Computed values

According to DFT-r2SCAN, hexagonal LuVN2 (P63/mmc, no. 194) has a mass per unit volume of 9.965 g/cm^3, a mean nearest-neighbor separation of 2.168 Å, a cell parameter a of 3.050 Å, a unit cell dimension c of 10.50 Å and an average of the 6 shortest interatomic distances from the V site of 2.137 Å. At the DFT-r2SCAN level, cubic LiTiIrSn (F-43m, no. 216) shows a mass per unit volume of 9.832 g/cm^3, a mean nearest-neighbor separation of 2.717 Å, a cell parameter a of 6.275 Å and an average of the 8 shortest interatomic distances from the Ti site of 2.717 Å. According to r2SCAN+D3(BJ), rhombohedral BiSc3S2Te4 (R3m, no. 160) has a mass per unit volume of 5.417 g/cm^3, a mean nearest-neighbor separation of 2.780 Å, a cell parameter a of 4.065 Å, a unit cell dimension c of 59.01 Å and an average distance from the Sc site to the atoms in its nearest-neighbour shell of 2.840 Å. According to DFT-r2SCAN, rhombohedral Zr3ON (R-3, no. 148) has a mass per unit volume of 6.992 g/cm^3, a mean nearest-neighbor separation of 2.251 Å, a cell parameter a of 5.641 Å, a unit cell dimension c of 15.70 Å and an average of the 6 shortest interatomic distances from the O site of 2.307 Å.